crystal  space group  case  method  remark  surface energy [J/m²]
Au5AgZn4  P4/mmm  (110) surface, 8.6 Å film  PET-MAD-S 1.6 (machine-learned potential)  -  0.92
Hf6MoAl  I4/mmm  (100) surface, 11.3 Å film  HSEsol  doubtful: it includes the strain energy of another functional's geometry  1.97
SrTl  Pm-3m  (110) surface, 17.0 Å film  PBEsol+D3(BJ)  doubtful: it includes the strain energy of another functional's geometry  0.83
CoTeO3  Pnma  (001) surface, 5.3 Å slab  PET-OMat-S (machine-learned potential)  not the ground state  0.32
MnFe7  Cmmm  (010) surface, 3.9 Å slab  GGA-PBEsol  doubtful  2.87
Pd7Cu4Ga  P-3m1  (10-10) surface, 7.3 Å slab  HISS  doubtful: it includes the strain energy of another functional's geometry  1.49
Y2HfGa2  P4/mbm  (100) surface, 7.3 Å slab  HSE12s  doubtful: it includes the strain energy of another functional's geometry  1.73
CaLaZn  I4mm  (100) surface, 7.2 Å slab  HSE  doubtful: it includes the strain energy of another functional's geometry  0.80
U2Ni3Al  P63/mmc  (10-10) surface, 13.4 Å slab  LDA  doubtful: it includes the strain energy of another functional's geometry  2.28
L21-TiNi2Al  -  (110) surface, 6.2 Å slab  GGA-PBEsol  -  2.02
Au3ZnSn3  R-3  (11-20) surface, 7.9 Å slab  sX-LDA  doubtful: it includes the strain energy of another functional's geometry  0.55
Ca3Pd2Sn3  C2/m  (010) surface, 6.9 Å slab  GGA-PBEsol  -  1.13
Mg2Cd3S4Se  Imm2  (100) surface, 8.2 Å slab  HSE  -  0.45
Ba5Ca  Amm2  (010) surface, 4.3 Å slab  PET-OMAD-S (machine-learned potential)  doubtful: the cells may differ in a second way, such as a distortion that only some of them made, so their differences needn't come from the stated change  0.30
Ag2AuIn  P3m1  (11-20) surface, 9.0 Å slab  GGA-PBEsol  -  0.73
HfZrAg  P4/nmm  (100) surface, 4.6 Å slab  HSE12  doubtful: it includes the strain energy of another functional's geometry  1.74
VWGe4  C2/m  (110) surface, 9.1 Å slab  LDA  doubtful: it includes the strain energy of another functional's geometry  1.93
Pd3Cu  P63/mmc  (0001) surface, 8.9 Å slab  PET-MAD-S 1.6 (machine-learned potential)  -  1.56
Ti5FeN6  C2/m  (010) surface, 4.5 Å slab  MACE-MPA-0 (machine-learned potential)  not the ground state  2.54
AlB2-type BaGa2  P6/mmm  (11-20) surface, 8.7 Å film  r²SCAN  -  0.84
HfZr3Nb  P-1  (010) surface, 21.0 Å slab  optB88-vdW  doubtful: it includes the strain energy of another functional's geometry  1.73
PtGe2  Pnnm  (110) surface, 12.7 Å slab  r2SCAN+SOC  doubtful: it includes the strain energy of another functional's geometry  1.01
ScAgTe2  P-421m  (001) surface, 18.2 Å slab  mBEEF  doubtful: it includes the strain energy of another functional's geometry  0.27
TiTe  Pnma  (100) surface, 10.1 Å film  LDA  -  1.69